{"compound": "vacant O site with 2 of the surrounding O atoms replaced by 2 N near the SiO2/InGaZnO4 interface (both amorphous, model 2)", "system": "0.5 Å into the amorphous InGaZnO4 from interface 2", "method": "DFT-HSE06", "remark": "one site in one model; involves a charge at which two N have bonded as N2 or its anion; the defect moves or rebonds away from this site; an unsure charge correction; this method missed its lab check", "transition level above valence band of amorphous InGaZnO4 (+6/+5) [eV]": 1.33}
{"compound": "V_O–N complex near the a-Al2O3/a-InGaZnO4 interface", "system": "5.1 Å into the amorphous Al2O3 from interface 2", "method": "DFT-HSE06", "remark": "one site in one model; one charge is only metastable; the defect moves or rebonds away from this site; a nearby site is lower; a lower state of another sort isn't counted; includes a wider rearrangement of the stack; an unsure charge correction; this method missed its lab check", "transition level above valence band of amorphous InGaZnO4 (+4/+3) [eV]": 3.02}